Computed values

formula  symmetry  method  result
trigonal C2 In2 V1 Zr3  P3m1  MACE-MPA-0 (machine-learned potential)  polycrystalline shear modulus in the Voigt-Reuss-Hill approximation 67.48 GPa; polycrystalline Young's modulus (Hill) 172.6 GPa; stiffness matrix element C11 224.0 GPa; stiffness matrix element C12 88.81 GPa; stiffness matrix element C13 79.55 GPa; stiffness matrix element C33 225.4 GPa
orthorhombic Cu2 Se1 Si1 Te2  Cmc21  PBEsol  polycrystalline shear modulus in the Voigt-Reuss-Hill approximation 26.85 GPa; polycrystalline Young's modulus (Hill) 70.74 GPa; Poisson's ratio (Hill) 0.317; aggregate compressional wave velocity VP 4.185 km s⁻¹; shear sound speed (polycrystalline) 2.165 km s⁻¹